Simulation summary

Task: estimate the r2SCAN+rVV10 result for the reaction Mo(PhEt)2 → MoC8H10(H)* + C8H10* (addition of the surface's O-H to its PhEt ligand and its Mo, with what it took from the surface in brackets, in which further bonds part too; Mo(PhEt)2 = bis(ethylbenzene)molybdenum) on TiN(111), with a full layer of O in the places of the next N, and H on one O in three (1.62 nm² cell).
Answer: lower bound on ν$_{imag}$ of the transition state 1358 1/cm and ZPE correction to E$_{TS}$ (reference: separated reactants) -0.14 eV

Q: What does HSE06-D3(BJ)//r2SCAN+rVV10 give for the reaction O-H* + ZrCp(NMe2)3 → O-Zr(C5H5)(NMe2)2* + HNMe2 (ZrCp(NMe2)3 = (cyclopentadienyl)tris(dimethylamido)zirconium) at a full inhibitor layer of (dimethylamino)trimethylsilane (bound by SiMe3(NMe2) + H* → SiC3H9* + C2H7N; 2.5 per nm²) on amorphous HfO2 with 6.7 OH per nm² (1.19 nm² cell) (remark: not checked against measurements; a surface atom is drawn up, over an unknown barrier; one patch of a glass that a learned potential made; other bonds change too)?
A: The overall reaction energy, separated reactants to separated products is 0.12 eV.

Q: What does transition-state theory on optB88-vdW//r2SCAN+rVV10 give for the reaction [C6H6N]* + Si2Cl6 → Cl* + [C6H6N]Si(SiCl3)Cl2 at a full inhibitor layer of aniline (bound by aniline → C6H6N* + ½ H2; 5.4 per nm²) on clean Cu(111) (1.48 nm² cell, gas at 10 Pa) (remark: not checked against measurements; a higher saddle may lie on the way; a surface atom is drawn up, over an unknown barrier; an inhibitor lifts off the surface, over an unknown barrier; an unconfirmed saddle; with estimated vibrations)?
A: The log10 of net reaction events per site per second at 250 °C, disregarding competing reactions is -10.1, the log10 of net reaction events per site per second at 400 °C, disregarding competing reactions is -7.9 and the log10 of net reaction events per site per second at 550 °C, disregarding competing reactions is -6.4.

Task: estimate the optB88-vdW//r2SCAN+rVV10 result for the reaction HfCp2Me2 → C12H15Hf* + H* (by C-H scission; HfCp2Me2 = bis(cyclopentadienyl)dimethylhafnium) at a full inhibitor layer of butanal (bound by butanal → C4H7O* + ½ H2; 3.8 per nm²) on clean Ru(0001) (1.57 nm² cell) (remark: not checked against measurements; the inhibitors move aside, over an unknown barrier).
Answer: transition-state energy relative to the separated reactants 1.05 eV, E$_{TS}$ − E$_{IS}$, with the adsorbed state as initial state (IS) 1.92 eV, E$_{TS}$(inhibited) − E$_{TS}$(uninhibited), each at its best site 2.02 eV and E(adsorbed products) − E(separated reactants) -0.05 eV

Task: estimate the ωB97M-V//r2SCAN+rVV10 result for the reaction C10H23Si* + H2 → C10H24Si + H* at a full inhibitor layer of (dimethylamino)dimethyl(octyl)silane (bound by SiMe2(nOct)(NMe2) + H* → SiC10H23* + C2H7N; 2.8 per nm²) on a-SiO$_2$ with a surface OH coverage of 4.1 per nm² (1.45 nm² cell) (remark: r2SCAN+rVV10 missed its lab check on layers' densities and losses; one patch of a glass that a learned potential made; the reference surface relaxed to a lower form; the slab has a lower form).
Answer: E(adsorbed products) − E(separated reactants) 0.97 eV, overall reaction energy, separated reactants to separated products 2.16 eV and desorption energy E$_{des}$ of the gas-phase product 1.19 eV

Task: estimate the transition-state theory on r2SCAN+rVV10 result for bis(cyclopentadienyl)dimethylhafnium adsorbed on a full inhibitor layer of aniline (bound by aniline → C6H6N* + ½ H2; 2.7 per nm²) on bare W(110) (1.48 nm² cell, gas at 10 Pa) (remark: not checked against measurements; its electronic state is in doubt; with estimated vibrations).
Answer: log10 θ$_{mol}$,eq (fractional, non-reactive) at 250 °C -6.6

Q: What does transition-state theory on r2SCAN+rVV10 give for the reaction [C5H4N]* + MoCl5 → Cl* + [C5H4N]MoCl4* at a full inhibitor layer of pyridine (bound by pyridine → C5H4N* + ½ H2; 5.2 per nm²) on bare c-TaN(100) (distorted) (1.54 nm² cell, gas at 10 Pa) (remark: not checked against measurements; a structure isn't fully relaxed; each molecule is taken to wait as the bound ion; from a constrained structure, not a true saddle; the adsorbed precursor is ionized, so this holds only at about one per cell; the final products' energy is unknown; the ideal slab's distortion is peculiar to this cell; the reference layer relaxed to a lower form; with estimated vibrations)?
A: The log10 of net reaction events per site per second at 250 °C, disregarding competing reactions is -37.8, the log10 of net reaction events per site per second at 400 °C, disregarding competing reactions is -27.1 and the log10 of net reaction events per site per second at 550 °C, disregarding competing reactions is -20.2.